Computed values

r2SCAN meta-GGA run on Sr2OsO5 (strontium osmium oxide) [Pnma, #62] finished: hole effective mass along the a axis = 3.4 m0, hole eff. mass (b direction) = 5.0 m0, hole mass parallel to the c-axis = 19 m0
r2SCAN+rVV10 run on Na2PrSmSe4 (sodium praseodymium samarium selenide) [P2/m, #10] finished: out-of-plane hole effective mass (⊥ ab) = 0.74 m0, hole effective mass along the a axis = 1.5 m0, hole eff. mass (b direction) = 1.5 m0
r2SCAN+U+rVV10 run on TlBaFe2Br8 (thallium barium iron bromide) [P1, #1] finished: hole effective mass mh* at 2° from [100] = 11 m0
r2SCAN meta-GGA run on As1 O4 Sb1 [C2/c, #15] finished: hole effective mass at 5° from the c axis = 2.1 m0, hole eff. mass (b direction) = 7.9 m0, hole effective mass at 5° from the normal to the bc plane = 26 m0